Simulation summary

formula	space group	case	functional	V/N [Å³ per atom]
Ti3N2O3	Cm, monoclinic	under biaxial strain of +0.5% in the (010) plane	PET-OMAD-S (machine-learned potential)	11